AgPdMn₂As₂ in P4̄m2
functional: PET-OMat-S (machine-learned potential)
remark: not the ground state
volume: 16.9 Å^3/atom